Calculated properties

| Formula | Method | Calculated least direct gap [eV] | Calculated band gap with spin-orbit coupling [eV] |
|---|---|---|---|
| alpha-BaCaAlF7 | HSE06 | 9.50 | 9.50 |